Computed values

With HSE06-D3(BJ), we obtain for the band of the bend of OH bonded to Si (mixed with the rock of CH3 bonded to Si; Si-O stretch of OH bonded to Si; 2 modes per cell) at the reacting site after the step O-H* + SiMe3(NMe2) → O-SiMe3* + HNMe2 on α-cristobalite SiO2(101) surface with 4.9 single silanol groups per nm² (1.6 nm² surface cell) (remark: such values missed their lab check in r2SCAN+rVV10; the product may have lower forms) a harmonic band position averaged over modes with intensities as weights of 898 cm⁻¹.